When the point defect Zr_Mg (q = 0) in MgZr3Ti2 (space group P4/mmm, tetragonal) (24-atom cell, from the pure elements) is calculated with r²SCAN+SOC (remark: doubtful: it includes the strain energy of another functional's geometry), the defect formation energy is 0.83 eV.

When the ScRu2Ga2 (100) surface (space group P4/mbm, tetragonal) (10.6 Å film) is calculated with r²SCAN, the average nearest-neighbor distance is 2.545 angstrom, the height difference between the highest and lowest nuclei in the film is 9.333 angstrom and the minimum nearest-neighbour distance is 2.445 angstrom.

We ran PET-OMAD-S (machine-learned potential) on La4Te2SeS5 (space group P1) and found that its Hill-averaged shear modulus GH is 18.15 GPa, its Young's modulus (Voigt–Reuss–Hill average) is 48.41 GPa, its max. Γ phonon freq. (computed cell) is 275.0 cm⁻¹, its mixing enthalpy with respect to P1 La4Se3S5 and P1 La4Te3S5 is 12.06 meV atom⁻¹, its Voigt-Reuss-Hill Poisson ratio ν_VRH is 0.334 and its longitudinal sound speed in the polycrystalline material is 3.568 km s⁻¹.

When a neutral Rh-on-Si antisite in ZrRh5Si (space group P4/mmm) (28-atom cell, from the pure elements) is calculated with GGA-PBEsol, the defect formation energy is 4.77 eV.

We ran HISS on the point defect Te_Si (q = 0) in Y4SiPTe2 (space group P2/m, monoclinic) (32-atom cell) and found that its average DOS within approximately ±0.4 eV of the Fermi level is 0.277 states/eV per atom.

We ran GGA-PBEsol on a (100) film of ZnIn8 (about 10 Å thick ({110} on the underlying cubic axes), with Al for the outermost In) and found that its work function φ is 3.92 eV.

We ran GGA-PBEsol on the point defect V_C (q = 0) (site 2 of 6) in Si2C3 (space group Cm, monoclinic) (50-atom cell, Si-rich) and found that its defect formation energy is 3.22 eV.

When Rb2InBiCl6 (space group R3) is calculated with HSE, the a is 7.925 angstrom, the c is 20.05 angstrom, the mass density is 3.232 g/cc, the average nearest-neighbor distance is 2.882 angstrom and the mean nearest-neighbour distance of Cl is 2.724 angstrom.